Computed values

| Formula | Space group | Theory | ΔEf [eV atom⁻¹] |
|---|---|---|---|
| VIn₂Te₄ | P3̄m1 | r²SCAN+rVV10 | -0.49 |
| PaB | Cmcm | r2SCAN | -0.31 |
| AuLaBaTe₃ | Cmcm | r²SCAN+rVV10 | -1.53 |
| Lu₃Ba₂F₁₃ | C2/m | PBE | -3.92 |
| MoVCrO₆ | C2/m | r2SCAN | -2.37 |
| MoNa₂Cl₄ | P4/mcc | r²SCAN+U+rVV10 | -1.57 |
| Ag₃Na₄F₈ | Cmmm | r2SCAN | -2.12 |
| Tl₅O₄F₂ | C2/m | r²SCAN+rVV10 | -1.06 |
| TaBaCsO₄ | Pnma | HSEsol | -2.78 |
| BiCaNaCl₆ | Imm2 | r²SCAN+rVV10 | -1.91 |
| Ba3SbI3 | Pmma | r²SCAN+rVV10 | -1.81 |
| TaTiCS₂ | P3m1 | r²SCAN+rVV10 | -1.13 |